| Formula | Theory | Work of separation [J/m²] | Shortest distance across [Å] | Contact potential [eV] |
|---|---|---|---|---|
| hexagonal C (0001) deposited on cubic TiN (100) | r2SCAN+rVV10 | 0.592 | 3.34 | 1.56 |